Computed values

crystal; system; theory; remark; result
alpha-quartz silica; point defect C_i, q = +2; DFT-r2SCAN; metastable, as the same atoms form a lower defect; "Bader charge on a single Si atom at 0.9 Å from the defect centre 3.09 e; Bader charge on a single O atom at 1.7 Å from the defect centre -1.33 e; Bader charge on a single O atom at 1.9 Å from the defect centre -1.60 e; net Bader charge of one oxygen atom located 2.0 Å from the center of the defect, for the lower-valued of 2 kinds of site there -1.57 e; q_Bader(O) for one atom 2.0 Å from the defect center (higher of 2 distinct values at this distance) -1.34 e; Bader charge on a single O atom at 2.6 Å from the defect centre -1.64 e"
β-Si3N4 (0001) with surface densities of 6.0 nm⁻² for NH2 and 6.0 nm⁻² for NH; "surface N atom (bonded to 2 H and Si, and to Hf of the adsorbate; donating an H bond to N; 0.1 Å above the adsorbate-free surface's top heavy atom; one of 3 alike) beside the adsorbed product of the step Hf-N-H* + BCl3 → Hf-N-BCl2* + HCl (earlier: HfCl4 binds at N-H and loses Cl as HCl, then NH3 replaces the grafted group's Cl with NH2, releasing HCl (three times)), areal coverage of 0.67 per square nanometer"; r²SCAN+rVV10; the product may have lower forms; "d_min(N–H) 1.01 Å; longest N–H bond length 1.02 Å; length of the N–Si bond 1.76 Å; N–Hf(ads) bond length 2.61 Å; r(H···N) as hydrogen-bond donor 2.13 Å"
clean Ta(110); reaction RuCp2 → Ru(C5H5)* + C5H5* (dissociative adsorption), 1.23 nm² simulation cell; transition-state theory on RPBE//r²SCAN+rVV10; "r2SCAN+rVV10 missed its lab check on barriers; a higher saddle may lie on the way; the saddle covers only a later part of the step"; "base-10 logarithm of the rate constant (s⁻¹) at 100 °C, with an intermediate as the initial state 10.4; base-10 logarithm of the rate constant (s⁻¹) at 200 °C, with an intermediate as the initial state 11.0; base-10 logarithm of the rate constant (s⁻¹) at 300 °C, with an intermediate as the initial state 11.4; base-10 logarithm of the rate constant (s⁻¹) at 400 °C, with an intermediate as the initial state 11.7"
gaseous AlHEt⁻; anion of: ethylhydridoaluminium; ωB97M-V//ωB97X-D3(BJ); -; ground-state spin multiplicity (2S + 1) 1
the reaction NH2* → NH* + H* on Mo(110) precovered with 12.5 NH per nm²; 1.12 nm² cell; rev-vdW-DF2; the barrier may be too high, as the path starts above the reactants' lowest state; "TS N···H distance (bond cleavage) 1.37 Å; modulus of the imaginary harmonic frequency of the transition structure on a rigid slab 1311 cm-1; net Bader charge on the adsorbate in the activated complex -0.77 e; ΔZPE‡ (forward) -0.19 eV"
aqueous cleavage of the Si-N bond of SiCl(OH)2-NHSiH3 (a cluster model of nitride with leftover Cl) by F⁻; 3 additional explicit H₂O, etchant at 1 mol L⁻¹, associative reaction path; ωB97M-V/C-PCM//B3LYP-D4; "this method missed its lab check; the change with temperature is unreliable; a lower path may exist; ωB97M-V's Si-N barriers are far below those from measured etch rates"; common logarithm of the transition-state theory (TST) rate per bond per second in 1 molar etchant at 80 °C -1.0
gas-phase dissociation ZnEt(NHMe)⁻ → ZnEt + NHMe⁻; -; ωB97M-V//ωB97X-D3(BJ); "not checked against measurements; the ion is at best metastable"; D(0 K) 2.40 eV
a-In–Ga–Zn–O with cation ratio In:Ga:Zn = 1:1:4; "Ga atom (with a share of the trapped electrons; neighbours O at 1.84, 1.86 and 1.90 Å; nearest metal Zn at 2.51 Å; 1.63 Å from the defect) at an O vacancy (charge 0; the missing O was bonded to 1 Ga and 2 Zn; nearest metals Zn at 1.5 Å, Ga at 1.6 Å, Zn at 1.8 Å, Zn at 3.4 Å and In at 3.6 Å)"; HSE06 ΔSCF on r²SCAN geometries; "not checked against measurements; a learned potential made the glass"; core-electron binding energy shift ΔCEBE of Ga 2p from the Ga mean in the defect-free film -0.66 eV
SiH2(NEt2)2 adsorbed on amorphous InGaZnO4 with 6.9 OH per nm²; coverage 0.43 per nm², reacted: SiC8H23N2 (with H from the surface, on Ga and O); ωB97M-V//r²SCAN+rVV10; "not checked against measurements; one small patch, and a learned potential made the glass; the surface is metastable, as it has a lower form; other products may be lower"; E_ads for reactive adsorption from the gas phase (negative if exothermic) -2.23 eV
bare W(110); "reaction HfCp(NMe2)3 → C11H22HfN3* + H* (by C-H scission; HfCp(NMe2)3 = (cyclopentadienyl)tris(dimethylamido)hafnium) at a full inhibitor layer of 1,3-dimethylimidazol-2-ylidene (bound by IMe → C5H7N2* + ½ H2; 3.4 per nm²), 1.48 nm² cell"; rev-vdW-DF2//r²SCAN+rVV10; "not checked against measurements; a product has no bond to the surface, and might desorb"; reaction energy from the separated reactants to the adsorbed products 0.19 eV
the gas-phase dissociation HiPr-amd⁺ → CH3CHNHC(CH3)NCH(CH3)2⁺ + CH3; parent molecule: N,N'-diisopropylacetamidine; ωB97M-V//ωB97X-D3(BJ); not checked against measurements; D(0 K) 1.35 eV
cubic diamond (carbon); Va_C–B_C pair, charge 0, spin 1/2, about Cs symmetry, nucleus: C with 3 C at 1.49 to 1.51 Å, with the most spin, mean of 2 alike; r²SCAN on HSE06 geometries; "may be spin-contaminated; in a test radical the isotropic part was over 25% off the all-electron value"; "A_iso(¹³C) 223 MHz; anisotropic ¹³C HFC A_aniso (A∥ = A_iso + 2A_aniso) 55.7 MHz"
gaseous ZnCl(OAc); name: (acetato)chlorozinc; ωB97X-D3(BJ); -; ZPE correction 1.438 eV
HCl adsorbed on freestanding monolayer h-BN; 0.74 intact molecules per nm²; HSE06-D3//r²SCAN+rVV10; not checked against measurements; adsorption energy, negative when adsorption is favourable -0.20 eV
OH-terminated amorphous Al2O3 (7.2 OH nm⁻²); reaction OH* + iPrOH → OiPr* + H2O (iPrOH = isopropanol), 1.11 nm² periodic slab model; r²SCAN+rVV10; "this method missed its lab check on barriers; one patch of a glass that a learned potential made; the slab has a lower form"; "Ea from the adsorbed state 1.00 eV; energy of the transition state with respect to the separated reactants -0.24 eV"
gas-phase reaction W(C6H6)2 → W(cyclo[CCHCHCHCHCH])(C6H6) + H; -; ωB97M-V//PBE0-D3(BJ); not checked against measurements; reaction enthalpy at 298 K 400.3 kJ/mol
the reaction CCH2CH2C* + O* → CCH2CHC* + OH* on Ru(0001); -; rev-vdW-DF2; -; "TS C···H distance (bond cleavage) 1.42 Å; H-O bond length in the transition state (forming bond) 1.33 Å; modulus of the imaginary harmonic frequency of the transition structure on a rigid slab 1551 cm-1; net Bader charge on the adsorbate in the activated complex -1.52 e; ΔZPE‡ (forward) -0.15 eV"
reaction Se(CF3)2(g) + e⁻ → Se(CF3)(g) + CF3⁺(g) + 2e⁻; -; PBE0-D3(BJ)//ωB97X-D3(BJ); not checked against measurements; thermodynamic energy threshold E_thr at 0 K 11.67 eV
Al(CH3)F* fragmentation step giving AlF* + CH3* on a NiAl(110) slab with an Al/Ni mixed termination; -; RPBE//rev-vdW-DF2; -; intrinsic activation energy of the surface step, from the adsorbed reactant 1.02 eV
4H-silicon carbide; H_i–B_Si pair, 4H polytype, charge -1, spin 1/2, on the hexagonal site of Si, about C3v symmetry, nucleus: Si with 4 C at 1.88 to 1.91 Å, 3.09 Å from the atom with the most spin, mean of 6 alike; PBEsol on HSE06 geometries; -; integrated spin magnetization in the atom's Voronoi volume 0.020 electrons
interstitial H near the interface of amorphous HfO2 on amorphous In3GaZn2O8; 7.0 Å into the amorphous In3GaZn2O8 from interface 2, bonded to 1 O at charge +1, bonded to 2 In at charge -1, Fermi level at the VBM of amorphous In3GaZn2O8, against H2 molecules; HISS; "one site in one model; not checked against measurements"; defect formation energy in charge state +1 -3.43 eV
conversion of surface-bound cyclo[CH(O)CH2CH2CHCHCH2CH2CH] to cyclo[CCH2CH2CH(O)CHCH2CH2CH] by O adatoms, with OH* as co-product, on Rh(211); -; rev-vdW-DF2; not checked against measurements; energy of reaction with all species adsorbed separately -0.36 eV
clean (101) facet of anatase-phase TiO2; ordered monolayer of the sulfonic acid C4H10O3S (R-SO3H → RSO3* + H*, R = butyl, H* on a surface anion), 1-molecule cell, 2.58 molecules/nm²; optB88-vdW on rev-vdW-DF2 geometries; not checked against measurements; ΔE_rxn per molecule (vs uncoated surface + gas, negative if favourable) -2.34 eV
LiNbO3-type lithium tantalate; point defect Sn_Ta; DFT-HSE06; not checked against measurements; "maximum stable charge state, q_max 3 e; lowest stable charge state -1 e"